Calculated properties

compound  symmetry  case  method  remark  result
the reaction Mo(CH2CHCH2)(Cp)* → Mo(Cp)* + CH2CHCH2* on Mo(110)  -  -  r2SCAN+rVV10//rev-vdW-DF2  this method puts whole depositions too far uphill  reaction energy with each species adsorbed separately -0.24 eV
complexation reaction [WO(O2)2(H2O)2] + H2O2 ⇌ [WO(HO2)(H2O2)(O2)(OH)] + H2O in aqueous medium  -  ligand, in any protonation state: peroxide  LC-ωPBE-D3(BJ)/SMD//B3LYP-D4 with no outer waters  not checked against measurements, and ωB97M-V/SMD's mean absolute error on binding constants is 8.1 log units  log K at 25 °C -5.8
gas-phase dissociative ionization e⁻ + SiCl3(NEtMe) → SiCl3 + NEtMe⁺ (rearranged) + 2 e⁻  -  -  B2GP-PLYP-D3(BJ)//ωB97X-D3(BJ)  not checked against measurements  reaction threshold energy from thermochemistry at 0 K 9.32 eV
As(NMe2)3 adsorbed on hydroxylated α-Al2O3(0001), with 15.3 bridging OH per nm²  -  coverage 0.73 per nm², intact  HSE06-D3//r2SCAN+rVV10  not checked against measurements  electronic adsorption energy ΔE_ads, exothermic negative -0.91 eV
dissociative ionization of gas-phase HfCl(NH3) by electron impact to give Hf(NH3)⁺ + Cl + 2e⁻  -  -  CCSD(T)//ωB97X-D3(BJ)  not checked against measurements; spin-contaminated  reaction threshold energy from thermochemistry at 0 K 10.89 eV
HfI4 adsorbed on amorphous HfO2 with 6.7 OH per nm²  -  coverage 0.84 per nm², intact  r2SCAN+rVV10  one small patch, and a learned potential made the glass  min. d(I–Hf), adsorbate I to surface Hf 3.34 Å; min. d(Hf–O), adsorbate Hf to surface O 2.12 Å; length of the shortest O-H···I H-bond, measured from the surface H atom to the acceptor 2.65 Å; largest-magnitude change in Hf-I bond length on adsorption (signed) 0.237 Å
aqueous HF + Sn(OH)3(OIn(OH)2(H2O)) reaction that gives InF(OH)2(H2O) + Sn(OH)4  -  1 M undissociated species in pure water, implicit solvent only  ωB97M-V/C-PCM//B3LYP-D4  checked against only a few measurements  Gibbs free energy of reaction at 25 °C -36.3 kJ mol⁻¹
gaseous TiCl3(NHMe)⁺  -  doublet, cation of: trichloro(methylamido)titanium  ωB97X-D3(BJ)  the ion is at best metastable  ZPE correction 1.553 eV
SiCl2 transfer from adsorbed cyclo[C(CH2CH3)(SiCl2)CHCHCHCH] to the Ru/Si-terminated (110) surface of CsCl-type RuSi to leave adsorbed EtCp  -  -  r2SCAN+rVV10//rev-vdW-DF2  the same calculation in rev-vdW-DF2 missed its lab check  Ea from the adsorbed reactant 1.23 eV
TiN  Fm-3m  in shear on (110) along [001], other stresses relaxed  DFT (r2SCAN)  -  shear component of the Cauchy stress at an imposed shear strain of 21% 38.8 GPa; shear component of the Cauchy stress at an imposed shear strain of 24.5% 45.3 GPa; shear component of the Cauchy stress at an imposed shear strain of 28% 51.4 GPa
amorphous indium gallium zinc oxide with an atomic ratio of In:Ga:Zn = 3:1:1  -  O atom (neighbours Zn at 1.92 Å (which has 4 O), Zn at 1.94 Å (4 O), Zn at 1.96 Å (4 O), In at 2.17 Å (6 O); 2.98 Å from the defect) at an O vacancy (charge 0; the missing O was bonded to 2 In and 2 Zn; nearest metals In at 1.7 Å, Zn at 2.1 Å, In at 2.2 Å, Zn at 2.6 Å and Ga at 3.2 Å), 1 eV broadening, energies calibrated against the measured ZnO peak  r2SCAN with half a core hole  such values missed their lab check; a learned potential made the glass  leading-edge position of the O K-edge XAS at σ_abs = 0.25 Mb 532.10 eV; centroid energy of the O K-edge absorption spectrum between 528 and 548 eV 538.86 eV; 1st peak energy in O K-XANES (of 2 peaks) 535.5 eV; O K-edge XAS peak position (peak 2 of 2) 544.0 eV
dmbd adsorbed on Ru(0001)  -  dmbd: 2,3-dimethylbutadiene  detailed balance with unit sticking on optB88-vdW//rev-vdW-DF2  the same calculation in rev-vdW-DF2 missed its lab check on binding energies  log10 k_des (s⁻¹) at 200 °C -6.2; log10 k_des (s⁻¹) at 300 °C -1.9; log10 k_des (s⁻¹) at 400 °C 1.1
SnF4(001)  -  reaction Sn* + F* + H2(g) → SnH* + HF(g) at a top Sn atom (originally bonded to 6 F), 1.65 nm² cell  r2SCAN+rVV10  not checked against measurements; a state may be metastable  ligand-uptake reaction energy 0.20 eV
silicon (Si)  -  Se-vacancy complex (Se_Si–V_Si), M_tot = 1 μ_B at q = +1, M_tot = 2 μ_B at q = 0  DD-r2SCAN  the spin is unsure  generalized coordinate change ΔQ, charge states +1/0 3.35 amu^½ Å; max. atomic displacement, +1/0 0.27 Å
planar-constrained hexagonal h-GaN with 8.33% of the cations replaced by Lu  -  in-plane cell vectors of the wurtzite phase's (0001) plane scaled by 0% biaxial strain, one special quasi-random Ga44Lu4N48 cell  DFT (PBEsol)  not checked against measurements  cell parameter a 3.226 Å; lattice parameter c 5.085 Å
IGZO (InGaZnO4)  P2/m  Si-O pair (Si_Ga–O_i), Ga and Zn ordered in rows, charge 0, spin 1/2, about C1 symmetry, nucleus: O with 2 Ga at 1.82 to 2.11 Å and 2 Zn at 1.98 to 2.00 Å, 2.53 Å from the atom with the most spin  PBEsol on HSE06 geometries  this charge is never the stable one  isotropic hyperfine interaction with the oxygen-17 nucleus -13.7 MHz; ¹⁷O axial hyperfine parameter b with A∥ = a + 2b -4.11 MHz; ¹⁷O CQ -2.10 MHz; site spin magnetisation (Voronoi-cell integration) 0.025 electrons
O interstitial located at the Sigma 5 (310)[001] symmetric tilt boundary in L12-ordered Al3Sc  -  1 solute atom per 1.06 nm²  DFT (r2SCAN)  not checked against measurements  Δ(2γ_int) per solute atom in the Rice-Wang model, solute at its most stable site on either fracture surface (negative = embrittling) -1.02 eV; ΔW_sep (solute at its lowest-energy fracture-surface site) -0.15 J/m2; surface segregation energy from an interstitial site in bulk Al3Sc, solute at its most stable site on either fracture surface (negative if bound) -1.94 eV
bare tungsten(110)  -  reaction Si(nPr)(OMe)3 → Si(nPr)(OMe)2* + OMe* (Si(nPr)(OMe)3 = trimethoxy(propyl)silane), 1.13 nm² surface unit cell, gas-phase pressure of 10 Pa  transition-state theory on optB88-vdW//r2SCAN+rVV10  r2SCAN+rVV10 missed its lab check on sticking probabilities  log10 of the back-reaction rate constant in s⁻¹ at 250 °C 5.3; log10 of the fraction of impinging molecules that react at 250 °C 0.0
aqueous conversion of [Cd(C2H4NO2)(H2O)4]⁺ (octahedral, singlet, ligand bound by 1 amine N and 1 carboxyl O) to [Cd(C2H4NO2)(H2O)3]⁺ (trigonal bipyramidal, singlet, ligand bound by 1 amine N and 1 carboxyl O)  -  balanced by liquid water; ligand, in any protonation state: glycinate  LC-ωPBE-D3(BJ)/SMD//B3LYP-D4 with no outer waters  not checked against measurements  standard Gibbs energy difference (products − reactants) at 25 °C 2.8 kJ mol⁻¹
HfZrO4  Pc  N on O's site next to Si on Hf's site, an ordered alloy, in its lowest form at each charge  hybrid DFT (HSE06)  not checked against measurements  ΔV_rel (q = +2, EF = EV) 2.8 Å3; relaxation volume for q = +2, EF at the CBM 6.3 Å3
amorphous indium gallium zinc oxide with an atomic ratio of In:Ga:Zn = 3:1:2  -  Zn atom (bonded to 4 O; 3.54 Å from the defect) at interstitial H (charge -1; as H on metal; nearest metals In at 1.8 Å, Ga at 2.2 Å, Zn at 2.3 Å, In at 3.1 Å and In at 3.3 Å)  LAK on r2SCAN geometries  such values missed their lab check; a learned potential made the glass; usually not the lowest form at this charge  electric quadrupole interaction constant C_Q(⁶⁷Zn) -18.9 MHz
Nb4N3  I4/mmm  vacancy-assisted Cu migration, occupying the Nb lattice site, associated with a missing Nb atom  optB86b-vdW on r2SCAN geometries  the same calculation in r2SCAN missed its lab check  diffusion activation energy at constant vacancy concentration 3.18 eV
cassiterite (tin dioxide)  -  F-vacancy pair (F_O–V_Sn), charge -2, spin 1/2, about C1 symmetry, nucleus: Sn with 6 O at 2.02 to 2.08 Å, 2.07 Å from the atom with the most spin  DD-PBE0 on HSE06 geometries  -  site spin magnetisation (Voronoi-cell integration) -0.006 electrons
otherwise clean Si0.75Ge0.25(001)-(2×1) coherently strained to Si (−1.0% strain)  -  reaction Cl* + H* → HCl(g) (recombinative desorption) at neighbouring atoms of two dimers in one row (Si-Cl and Ge-H), 2.36 nm² simulation cell  r2SCAN+rVV10  one random arrangement of the alloy  change in zero-point energy on reaction to the separated products -0.07 eV